Simulation summary

Q: What does r²SCAN give for Cl at the fcc Rh Σ7 (321)[-111] symmetric tilt GB (substituting on the most compressed Rh site, one solute atom per 0.81 nm²) (remark: this method missed its lab check)?
A: The E_seg relative to a substitutional site in bulk Rh (negative if bound) is -0.04 eV.